Calculations on Si at the grain boundary of a Σ7 (321)[-111] symmetric tilt bicrystal of bcc Mo (1.08 solute atoms per nm²) with r2SCAN meta-GGA (remark: this method missed its lab check) yield a segregation energy from its most stable site in bulk Mo (negative if bound) (most stable site) of -1.01 eV.